Calculated properties

[ωB97X-D3(BJ)] gas-phase oxidative addition Ru(CH3)Cp(CO) + HBr → RuH(CH3)CpBr(CO): Ru partial charge in the first reactant (Hirshfeld scheme) = 0.32 e, Br–H bond length (reacting bond, second reactant) = 1.42 angstrom, second-reactant Mayer bond order for the Br–H bond that undergoes reaction = 0.99, Hirshfeld atomic charge q(Br) in the second reactant = -0.10 e